Computed values

Task: estimate the r2SCAN ΔSCF result for the (Sr_Hf + Nb_Hf) complex in monoclinic HfO2 (P2_1/c, No. 14) (charge -1, atom: Sr with 7 O at 2.28 to 2.47 Å, part of the defect) (remark: such values missed their lab check, which had only other elements).
Answer: Sr 3d XPS chemical shift vs. Sr on the Hf site (q = -2) 0.37 eV, initial-state Sr 3d binding-energy shift with respect to the Sr_Hf defect with charge -2 0.37 eV and final-state contribution to the Sr 3d core-level shift relative to Sr on the Hf site in charge state -2 0.00 eV